Computed values

- NbSnSe4 (P-3m1, no. 164): PBE+D3(BJ) average volume per atom 23.1 Å³ per atom
- K2AgNiF6 (Fm-3m, no. 225): PBE enthalpy of formation -2.07 eV per atom
- Hf2RuNiSi2 (R-3m, no. 166), at p = 6 GPa: r²SCAN near-Fermi-level density of states (DOS, window half-width ≈ 0.2 eV) 0.223 states/eV per atom
- Co2Ag2AlAs (P3m1, no. 156): PBE cell length a 4.047 Å, cell length c 6.518 Å, D_calc 7.822 g/cm^3, avg. NN distance rNN 2.439 Å, shortest Al nearest-neighbour distance 2.343 Å, longest Al–X distance (X = first-shell neighbor) 2.343 Å